crystal; case; method; remark; result
surface reaction CH₃C(C)NC_ads → CH₃CC_ads + CN_ads at the Al/Co-terminated (110) surface of CoAl; -; RPBE//rev-vdW-DF2; the program warned about an electronic state; activation energy from the adsorbed reactant 0.92 eV
[Hf(CO₃)(OH)₂(H₂O)₃] in aqueous solution; "pentagonal bipyramidal, singlet, ligand bound by 2 O; ligand, in any protonation state: carbonate"; B3LYP-D4/C-PCM with no outer waters; -; "O–H distance for the bond involving the most positive hydrogen atom 0.972 angstrom; ZPE 298.7 kJ mol⁻¹; number of atoms coordinated to Hf 7"
the gas-phase dissociative electron attachment e⁻ + Ta(iPr)Cl4 → Ta(iPr)Cl3⁻ + Cl; -; PBE0-D3(BJ)//ωB97X-D3(BJ); not checked against measurements; thermochemical threshold at 0 K 2.50 eV
amorphous SiO2 with 4.1 OH per nm²; "tetrakis(dimethylamido)zirconium adsorbed on a full inhibitor layer of acetic acid (bound by AcOH + OH* → C2H3O2* + H2O; 3.4 per nm²), 1.45 nm² cell"; transition-state theory on r²SCAN+rVV10; "not checked against measurements; one patch of a glass that a learned potential made; the slab has a lower form; with estimated vibrations"; "Arrhenius activation energy of molecular desorption at 250 °C 0.97 eV; log10 of the frequency factor for molecular desorption in s⁻¹ at 250 °C 22.2; base-10 logarithm of the rate constant for desorption of the intact molecule in s⁻¹ at 150 °C 10.6; base-10 logarithm of the rate constant for desorption of the intact molecule in s⁻¹ at 250 °C 12.8"
indium zinc oxide (amorphous, 1 In per 5 Zn); "O atom (neighbours Zn at 1.99 Å (which has 4 O), Zn at 2.01 Å (3 O), Zn at 2.05 Å (4 O), In at 2.12 Å (5 O); 2.96 Å from the defect) at an O vacancy holding one H (charge -1; as H on metal; the missing O was bonded to 4 Zn; nearest metals Zn at 1.8 Å, Zn at 1.9 Å, Zn at 2.1 Å, Zn at 2.7 Å and Zn at 3.1 Å)"; LAK on r²SCAN geometries; "such values missed their lab check; a learned potential made the glass; it may ionize in a larger cell; metals trap two of the electrons, and in HSE06 such forms are almost never as stable as charge +1; the sign means little, as η is near 1"; "C_Q(¹⁷O) -0.90 MHz; EFG asymmetry parameter η 0.89"
gas-phase protolysis Ir(EtCp)(cod) + CH3OH → Ir(CH3O)(cod) + EtCpH; EtCpH: 1-ethylcyclopentadiene, cod: 1,5-cyclooctadiene; PW6B95-D3(BJ)//ωB97X-D3(BJ); "the same calculation in ωB97M-V missed its lab check on activation energies; the saddle lies below the separated products; part of the path wasn't followed, so the barrier may be higher"; Δ‡H at 298 K (singlet PES, referenced to separated reactants) 110.0 kJ mol⁻¹
amorphous InGaZnO4; "O atom (neighbours Ga at 1.84 Å (which has 3 O), Zn at 1.97 Å (4 O), In at 2.15 Å (4 O); 2.6 Å from the defect) at an O vacancy holding one H (charge 0; as H on metal; the missing O was bonded to 1 Ga and 2 Zn; nearest metals Ga at 1.7 Å, Zn at 2.1 Å, In at 2.6 Å, Zn at 3.0 Å and Zn at 3.4 Å)"; HSE06 on r²SCAN geometries; "a learned potential made the glass; this form is never the stable one in HSE06"; "s-projected atomic spin population (PAW sphere) 0.009 electrons; α minus β p-electron population in the atom's PAW sphere 0.089 electrons"
Ca-doped polar orthorhombic HfO₂ (Pca2₁) with Ca on 3.12% of cation sites and charge-compensating vacancies on 1.56% of O sites; zero stress, one Hf₃₁CaO₆₃ SQS supercell, coherent switching path through the t-phase; r2SCAN meta-GGA; not checked against measurements; "energy barrier for polarization reversal 69.9 meV per formula unit; energy difference between the reversed and initial states at fixed dopant positions 16.2 meV per formula unit; half the switched polarization along c 47.8 μC cm⁻²"